formula; space group; case; method; result
Be3Sn2P4Se; I-4m2, tetragonal; -; r2SCAN; total magnetic moment per atom 0.00 μB per atom
TaWSi4; P4/mmm; (103) surface; r2SCAN; surface energy γ 2.34 J/m^2
MgCdSe4; P21/c, monoclinic; temperature: 600, bands: hse06, carriers: holes, doping: 19; AMSET without the carriers' screening of phonons (r²SCAN's bands fitted to HSE06's, with spin-orbit coupling); "p-type Seebeck coefficient S (10¹⁹ cm⁻³, 600 K, AMSET) 350 μV/K; peak thermoelectric power factor (PF) for holes calculated with AMSET at 600 K 7.9 μW/(cm K²); peak thermoelectric power factor (PF) for holes along the most favorable axis calculated with AMSET at 600 K 13.2 μW/(cm K²); p-type power factor anisotropy at 600 K (AMSET, best-axis peak over worst-axis value at the same doping) 2.0; peak p-type ZT at 600 K with an assumed lattice thermal conductivity 0.32"
NaCu2O4; I41/a, tetragonal; -; r²SCAN+U; volume 11.2 A^3/atom